{"formula": "NbWS3Se", "case": "neutral S antisite on the Se site in a sheet, calculated in a cell of 36 atoms", "xc": "r2SCAN", "remark": "doubtful", "work function φ [eV]": 6.0}
{"formula": "MoRh4Pt4", "sg": "#139", "case": "(100)-oriented surface, 4.1 Å thick film", "xc": "r2SCAN+SOC", "work function φ [eV]": 5.2}
{"formula": "ordered PdIn0.5Al0.5", "case": "(110) film, t ≈ 9 Å, outermost Al atoms replaced with Zn", "xc": "rMS-RPBEl", "work function φ [eV]": 4.5}
{"formula": "Ta2WCu", "case": "(110) film, approximately 9 Å thick", "xc": "MS-B86bl", "work function φ [eV]": 4.7}
{"formula": "CaMg3", "sg": "#194", "case": "(10-11)-oriented surface, 15.7 Å thick film", "xc": "PBEsol", "work function φ [eV]": 3.5}
{"formula": "Ni6SnTe2", "sg": "#107", "case": "(100)-oriented surface, 7.5 Å thick film", "xc": "r2SCAN", "work function φ [eV]": 4.5}
{"formula": "LaAg2Al2", "sg": "#129", "case": "(100)-oriented surface, 13.2 Å thick film", "xc": "HSEsol", "work function φ [eV]": 3.8}
{"formula": "YSc2PtGa3Ge2", "sg": "Amm2", "case": "(010) surface, 17.8 Å film", "xc": "PBEsol", "work function φ [eV]": 3.4}
{"formula": "Ir2B3", "sg": "#194", "case": "(10-10)-oriented surface, 10.7 Å thick film", "xc": "vdW-DF2", "work function φ [eV]": 5.4}
{"formula": "MnFe3", "sg": "I4/mmm", "case": "(100) surface, 5.1 Å film", "xc": "HSE06", "remark": "doubtful", "work function φ [eV]": 4.2}
{"formula": "CoPdNi5", "sg": "#160", "case": "(11-20)-oriented surface, 5.0 Å thick film", "xc": "r2SCAN", "work function φ [eV]": 4.5}
{"formula": "La5CS4", "sg": "I4/m", "case": "(110) surface, 19.3 Å film", "xc": "optB88-vdW", "work function φ [eV]": 2.7}
{"formula": "LaFe2Si", "sg": "#166", "case": "(11-20)-oriented surface, 6.1 Å thick film", "xc": "optPBE-vdW", "remark": "doubtful", "work function φ [eV]": 3.8}
{"formula": "Zr2Sn", "sg": "#194", "case": "(10-10)-oriented surface, 8.7 Å thick film", "xc": "LDA", "work function φ [eV]": 4.3}
{"formula": "CuBiO3", "case": "(100) film, thickness t ≈ 10 Å (ordered-cell indices), Sb substitution at the outermost Bi sites", "xc": "PBEsol", "work function φ [eV]": 6.1}
{"formula": "TiIrCoGe", "sg": "#119", "case": "(100)-oriented surface, 9.6 Å thick film", "xc": "PBEsol", "work function φ [eV]": 4.2}
{"formula": "Co2Fe", "sg": "#140", "case": "(101)-oriented surface, 8.6 Å thick film", "xc": "PBEsol", "work function φ [eV]": 4.2}
{"formula": "VFe2Pt3", "case": "(110) film, film thickness ca. 8 Å, Miller indices {110} in the underlying tetragonal lattice, Os substitution at the outermost Fe positions", "xc": "r2SCAN", "remark": "doubtful", "work function φ [eV]": 5.1}
{"formula": "Cu8In", "sg": "#139", "case": "(100)-oriented surface, 3.9 Å thick film", "xc": "BEEF-vdW", "remark": "doubtful", "work function φ [eV]": 4.4}
{"formula": "AlB2P2As", "sg": "I-4m2", "case": "(100) surface, 8.6 Å film", "xc": "PBEsol", "work function φ [eV]": 4.9}
{"formula": "La3Pd6Zn2Al", "case": "(10-10) film, thickness ≈ 10 Å, indices referred to the ordered cell", "xc": "r2SCAN", "work function φ [eV]": 3.5}
{"formula": "TiRh3", "sg": "#221", "case": "(111)-oriented surface, 11.0 Å thick film", "xc": "r2SCAN", "work function φ [eV]": 4.6}
{"formula": "NbAuSe2", "sg": "#194", "case": "(11-20)-oriented surface, 8.5 Å thick film", "xc": "vdW-DF3-opt2", "work function φ [eV]": 4.7}
{"formula": "VNbO4", "sg": "#60", "case": "(010)-oriented surface, 5.7 Å thick film", "xc": "r2SCAN", "work function φ [eV]": 4.7}